formula; system; method; remark; isotropic 73Ge hyperfine parameter at the most spin-polarized atom in charge state 0 [MHz]
threefold-coordinated Ge atom with one dangling bond and three O neighbours, near the interface between GeO2 and Ge(001); 3.6 Å into the amorphous GeO2 from interface 2; DFT-HSE06; "one site in one model; this method missed its lab check"; -560.3